Simulation summary

r²SCAN ΔSCF on r²SCAN+rVV10 geometries gives a surface Mo atom (bonded to 2 O and 10 Mo, and to F of the adsorbate; 1.1 Å below the adsorbate-free surface's top heavy atom) beside reacted ClF3 (split into Cl (on Mo) and 3 × F (on Mo)) on Mo(110), with half a layer of O in threefold hollows (2×1) (coverage 0.89 per nm²) (remark: its lab check passed, but had no case like this; other products may be lower) an E_B(Mo 3d5/2) (E_F = 0, calibrated to one experimental line) of 228.44 eV, a Mo 3d5/2 binding energy shift relative to the substrate peak of 0.54 eV, a Mo 3d5/2 core-level shift excluding final-state screening, relative to the same line of the substrate of 0.66 eV and a final-state term of ΔE_B(Mo 3d5/2) relative to the substrate peak of -0.12 eV.